## BiInS in C2/m
r2SCAN+rVV10 results
in-plane electron effective mass: 0.14 mₑ
electron DOS effective mass: 0.25 mₑ
effective conduction band density of states (300 K): 3.2e+18 cm⁻³
energy difference between the first and second conduction bands: 0.67 eV
valence-band hole effective mass: 0.33 mₑ
hole mass m$_{h}$ along the layers: 0.22 mₑ

## chalcopyrite ZnGeN$_{2}$
r²SCAN results
compression modulus: 187 GPa

## ZrNi$_{2}$Ir in P4/mmm
r²SCAN results
magnetization: 0.093 T
spin polarization at E$_{F}$: -55 %

## α-Li$_{3}$Sc$_{2}$(PO$_{4}$)$_{3}$
r²SCAN results
electron m* (∥ b): 14 mₑ
electron effective mass along a: 29 mₑ
out-of-plane (⊥ ab) electron effective mass m*: 43 mₑ

## RuSbTe in Pmn2$_{1}$
r²SCAN results
theoretical SOC-corrected band gap: 0.00 eV
experiment: RuSbTe (P21/c): band gap = 0.5 eV (thermal gap, from data above 500 K, resistivity vs temperature)

## C14H10MnN6O4 in Cc
r2SCAN+rVV10 results
mean Bader atomic volume of manganese: 10.3 Å3
mean Bader atomic volume of carbon: 10.4 Å3
mean Bader atomic volume of oxygen: 16.5 Å3
mean Bader atomic volume of nitrogen: 13.2 Å3
mean Bader atomic volume of hydrogen: 5.7 Å3

## Ca2ScAlS5 in Cmc21
r²SCAN results
bulk modulus: 48.8 GPa

## CuMg$_{3}$O$_{4}$ in Cmmm
r2SCAN+U results
3d-projected electron count per Cu site in the occupied bands: 9.2
centre of gravity of the occupied Cu 3d states with respect to the top of the valence band: -3.92 eV
2p-projected electron count per O site in the occupied bands: 5.5
centre of gravity of the occupied O 2p states with respect to the top of the valence band: -3.09 eV

## SrLaPd$_{5}$Ge$_{2}$ in P4/mmm
r²SCAN results
400–700 nm absorption cross section per volume of a sphere in water in the small-particle limit: 21 μm²/μm³
700–1350 nm absorption cross section per volume of a sphere in water in the small-particle limit: 7.4 μm²/μm³

## MoCrB$_{3}$ in Cmcm
r²SCAN results
4d-projected electron count per Mo site in the occupied bands: 5.1
normalized first moment of the occupied Mo 4d projected density of states about E$_{F}$: -4.48 eV
3d-projected electron count per Cr site in the occupied bands: 5.1
normalized first moment of the occupied Cr 3d projected density of states about E$_{F}$: -2.62 eV
2p-projected electron count per B site in the occupied bands: 2.5
normalized first moment of the occupied B 2p projected density of states about E$_{F}$: -6.07 eV

## Ba2PdZn7 in P-4m2
r²SCAN results
real permittivity ε′ at 633 nm: -12
absorptive part ε$_{2}$ of the complex permittivity for 633 nm light: 13

## GdP7 in P21/c
r²SCAN results
highest spin moment in any atom-centred sphere: 7.02 μ_B
energy by which the best altermagnetic configuration is favored over the best non-altermagnetic one: -0.2 meV per magnetic atom

## LaZr$_{2}$Fe$_{9}$ in R$\bar{3}$m
r²SCAN results
local magnetic moment on La: -0.32 μ_B
local magnetic moment on Zr: -0.80 μ_B

## Ca(AsF6)(BF4) in Pnma
r²SCAN results
m*$_{h}$,b: 9.0 mₑ

## CoPd in R$\bar{3}$m
r²SCAN results
reflectance at a wavelength of 450 nm: 67 %
reflectance at a wavelength of 550 nm: 67 %
reflectance at a wavelength of 633 nm: 68 %
reflectance at a wavelength of 650 nm: 69 %

## CaRh$_{3}$Ge$_{6}$ in Cmcm
r²SCAN results
plasma energy: 3.22 eV
rms band velocity at the Fermi level: 4.59 ×10⁵ m/s
ρλ: 25.3 ×10⁻¹⁶ Ω m²
smallest principal plasma frequency: 1.72 eV
largest principal value of ω$_{p}$: 4.51 eV
ρλ product along the best axis: 13.7 ×10⁻¹⁶ Ω m²